At the PBEsol level, InGa<sub>2</sub>Sb<sub>3</sub>(110) surface (Cmc2<sub>1</sub>) (film 4.3 angstroms in thickness) shows an EA of 3.78 eV. At the PBEsol+D3(BJ) level, MgBe<sub>2</sub>S<sub>3</sub>(010) surface (Cc) (film 16.4 angstroms in thickness) shows an EA of 3.00 eV. At the r²SCAN level, perovskite YRuO<sub>3</sub>(001) surface (film 5.1 angstroms in thickness) shows an EA of 4.47 eV. At the HSE06 level, NaSnF<sub>2</sub>Br(010) surface (P2<sub>1</sub>/m) (film 8.1 angstroms in thickness) shows an EA of 1.92 eV. According to r²SCAN, MnPbTeO<sub>6</sub>(11-20) surface (P312) (film 5.1 angstroms in thickness) (remark: not the ground state) has an EA of 5.30 eV. At the r²SCAN level, OsBiSe(010) surface (P2<sub>1</sub>/c) (film 12.8 angstroms in thickness) shows an EA of 4.42 eV. At the r²SCAN+rVV10 level, Ba<sub>2</sub>PoMnO<sub>6</sub>(110) surface (Fm-3m) (film 5.8 angstroms in thickness) (remark: not the ground state) shows an EA of 3.19 eV. According to r²SCAN, InGaS<sub>2</sub>Se(010) surface (Cm) (film 5.7 angstroms in thickness) has an EA of 4.05 eV. According to optB88-vdW, GeSi<sub>5</sub>(001) surface (P2/c) (12.3 Å layer with hydrogen surface passivation) (remark: doubtful: the cells may differ in a second way, such as a distortion that only some of them made, so their differences needn't come from the stated change) has an EA of 3.83 eV. At the LDA level, a nanosheet of WMoS<sub>3</sub>Te (Pm) (layer number N = 1) (remark: doubtful) shows an EA of 3.77 eV. At the rev-vdW-DF2 level, InAl<sub>3</sub>P<sub>2</sub>As<sub>2</sub>(11-20) surface (R3m) (film 10.0 angstroms in thickness) shows an EA of 4.40 eV. At the PBEsol level, the (100) surface of InAl4As3Sb2 (C2) (18.8 Å film) shows an EA of 4.34 eV. According to r²SCAN, SrCoTeO<sub>5</sub>(110) surface (C2/c) (film 10.4 angstroms in thickness) has an EA of 3.28 eV. At the HSE06 level, RbAgO<sub>2</sub>(100) surface (C2/c) (film 9.8 angstroms in thickness) shows an EA of 4.21 eV. According to vdW-DF2, the (100) surface of K2NaNbO4 (I-4) (14.3 Å film) has an EA of 2.53 eV. According to BEEF-vdW, LiPoO<sub>2</sub>Br(010) surface (P2<sub>1</sub>/m) (film 6.1 angstroms in thickness) has an EA of 3.53 eV. At the r²SCAN level, a S atom occupying an O lattice site (S<sub>O</sub>) in a sheet of LaOAt (1/8 substitution) shows an EA of 2.84 eV. At the r²SCAN level, the (110) surface of Rb3RhH6 (Fm-3m) (6.1 Å film) shows an EA of 0.90 eV. According to HSE06, In<sub>3</sub>Al<sub>2</sub>P<sub>2</sub>As<sub>3</sub>(100) surface (Imm2) (film 4.1 angstroms in thickness) has an EA of 3.36 eV. According to HISS, a (100)-oriented surface of KAuCl2 (C2/m, no. 12) (12.2 Å thick film) has an EA of 2.07 eV. According to optB88-vdW, a slab model of the (001) surface of TlCO2H (~9 Å thick, outermost O replaced by S) has an EA of 3.62 eV. At the HISS level, Cd<sub>2</sub>SnSiP<sub>4</sub>(100) surface (I-4) (film 5.8 angstroms in thickness) shows an EA of 3.60 eV. According to HSE06, lithium sulfide(010) surface (Pnma) (film 3.8 angstroms in thickness) has an EA of 1.43 eV. At the rev-vdW-DF2 level, Al<sub>2</sub>AsBi(110) surface (I-42d) (film 10.6 angstroms in thickness) shows an EA of 4.43 eV. At the PBEsol level, BaAgSF(100) surface (P4/nmm) (film 12.6 angstroms in thickness) shows an EA of 2.60 eV. At the LDA level, Al<sub>6</sub>AsSb<sub>5</sub>(100) surface (C2) (film 19.3 angstroms in thickness) shows an EA of 4.46 eV. At the AM05 level, Cd<sub>2</sub>OS(110) surface (Cmc2<sub>1</sub>) (film 10.5 angstroms in thickness) (remark: doubtful: the cells may differ in a second way, such as a distortion that only some of them made, so their differences needn't come from the stated change) shows an EA of 4.69 eV. At the PBEsol level, the (110) surface of NaLiZnSe2 (C2/m) (7.6 Å film) shows an EA of 3.04 eV. At the BEEF-vdW level, ScGa<sub>2</sub>AlO<sub>6</sub>(001) surface (C2/c) (film 5.2 angstroms in thickness) shows an EA of 4.50 eV. At the r²SCAN level, Pb<sub>2</sub>SO<sub>4</sub>F<sub>2</sub>(001) surface (C2/c) (film 16.4 angstroms in thickness) shows an EA of 1.66 eV. According to LAK, Rb<sub>4</sub>SSe(11-20) surface (R-3m) (film 11.0 angstroms in thickness) has an EA of 1.57 eV. At the LDA level, MgZnSe<sub>2</sub>(110) surface (I-42d) (film 8.2 angstroms in thickness) shows an EA of 4.00 eV.